First-principles data

[HSE06 on r2SCAN+rVV10 geometries] layered hexagonal AlN alloyed with Zn and Ti (8.33% and 8.33% of the cation sublattice, respectively), flat layers imposed, clamped to the wurtzite phase's (0001) plane at -1% biaxial strain, one quasi-random Al40Zn4Ti4N48 cell (remark: this method missed its lab check): calculated band gap (counting any defect levels) = 2.35 eV
[r2SCAN] indium zinc oxide (amorphous, 5 In per 1 Zn), In atom (bonded to 6 O; 3.07 Å from the defect) at interstitial H (charge +1; as a hydroxyl; nearest metals Zn at 2.5 Å, In at 2.6 Å, In at 2.7 Å, In at 2.9 Å and In at 3.1 Å) (remark: such values missed their lab check, which had only other elements; a learned potential made the glass): quadrupole coupling C_Q of ¹¹⁵In = 150 MHz, field-gradient asymmetry η = 0.70